DFT results

monoclinic C6H4O4 (P21/c) by HSE06+D3 -> average distance from the O site to its 2 nearest neighbors 1.381 Å